| crystal | symmetry | system | method | result |
|---|---|---|---|---|
| Cu₂NiSiO₄ | #10 | [001] axis strained uniaxially by +0.8% | HSE | longest center-to-vertex distance in the Cu coordination polyhedron 1.870 Å; mean lateral strain ε_lat -0.278 % |
| Nb₃CuAu₂Zn₆ | #65 | [010] axis strained uniaxially by -1.2% | r²SCAN | longest center-to-vertex distance in the Cu coordination polyhedron 2.772 Å; mean lateral strain ε_lat 0.511 % |
| AgCu₂PS₄ | #31 | [010] axis strained uniaxially by +2.4% | r²SCAN | longest center-to-vertex distance in the Cu coordination polyhedron 2.322 Å; mean lateral strain ε_lat -0.744 % |
| Ba₂CuAgCd₂S₅ | #8 | +0.75% equibiaxial strain in (001) | HSE | longest center-to-vertex distance in the Cu coordination polyhedron 2.331 Å; strain along the (001) plane normal -0.840 % |
| Ca2CuO3 | Immm | -2% uniaxial strain along [100] | r²SCAN | longest center-to-vertex distance in the Cu coordination polyhedron 1.939 Å; mean lateral strain ε_lat 0.228 % |
| AgCuGa₂Te₃S | #8 | +1.5% equibiaxial strain in (001) | r²SCAN | longest center-to-vertex distance in the Cu coordination polyhedron 2.276 Å; strain along the (001) plane normal -1.819 % |